First-principles data

[SevenNet-0+D3(BJ) (machine-learned potential)] TiSnS4 (P3m1), V substituting for Sn, 1 in 4: substitution energy E_sub = -1.34 eV
[DFT-PBEsol] C₂ScTa (R-3m), C-site S (S_{C}), 1 in 14: substitution energy E_sub = -1.12 eV